crystal; case; method; remark; infrared intensity (per cell, field normal to the surface) [km/mol]
amorphous SiO2 with a surface OH density of 4.1 nm⁻²; band of the Si-O stretch of OH bonded to Si (2 modes per cell) at the reacting site before the step O-H* + (O)2Hf(NEtMe)2* → (O)3Hf(NEtMe)* + HNEtMe (earlier: Hf(NEtMe)4 binds at O-H and loses NEtMe as HNEtMe, then the grafted group loses NEtMe as HNEtMe to another O-H), computational cell 1.5 nm² in area; r2SCAN+rVV10; "not checked against measurements; one small patch, and a learned potential made the glass"; 42